DFT results

At the r2SCAN+rVV10 level, C26H18N8O6 (space group No. 2) shows a nearest-neighbour H–O distance of 1.00 angstrom, a nearest-neighbour H–N distance of 1.01 angstrom, a nearest-neighbour C–H distance of 1.08 angstrom, a nearest-neighbour C–O distance of 1.22 angstrom, a nearest-neighbour C–N distance of 1.30 angstrom and a d_NN(C–C) of 1.38 angstrom.
At the r2SCAN+U level, Am3Mn4O12Y (space group No. 6) shows a nearest-neighbour Mn–O distance of 1.91 angstrom, a nearest-neighbour Y–O distance of 2.27 angstrom and a nearest-neighbour Am–O distance of 2.32 angstrom.